DFT results

crystal  symmetry  system  theory  remark  result
Nb2ZnC  P63/mmc  -1% biaxial strain in the (10-10) plane  r2SCAN  -  unit cell dimension c 13.50 Å; density ρ 7.617 g cm⁻³; average nearest-neighbor distance ⟨d_NN⟩ 2.333 Å; smallest first-neighbour distance of carbon 2.169 Å; maximum distance from C to its first-shell neighbors 2.180 Å; perpendicular strain ε_⊥ along the (10-10) normal 0.769 %
GaAl2BN4  I-4, #82  9 GPa  HSE06  -  calculated minimum direct energy gap 4.388 eV
ZrTiV2O8  P1  -  LDA  -  D(E) averaged from about 0.4 eV below to about 0.4 eV above E_F 0.430 states/eV per atom; spin polarization ratio near the Fermi energy 82.66 %; maximum local spin moment 0.981 μ_B
CaNiF6  R-3  +3% uniaxial strain along [1-100]  LDA  -  E_strained − E_unstrained 0.835 meV per atom; axial stress under uniaxial loading (tensile positive) 0.733 GPa
Li4HF3  Pm-3m, #221  -  r2SCAN  without LO-TO splitting  maximum zone-center phonon frequency (no LO-TO splitting) 982 cm^-1
ordered BaAs0.25P2.75  P1, #1  -  PBEsol  doubtful  conduction-band effective mass 0.70 mₑ
BaMgS2O8  R-3, #148  (10-10) plane strained biaxially by +2.4%  r2SCAN  -  lowest zone-centre optic mode frequency (negative when imaginary) 81.67 cm^-1; average high-frequency dielectric constant 2.592; direction-averaged n(0) 1.610
Mg3HgS4  Cmmm  +3.6% shear strain between [100] and [010]  HISS  -  calculated minimum direct energy gap 1.578 eV; E_strained − E_unstrained 3.650 meV per atom; shear component of the stress tensor 1.763 GPa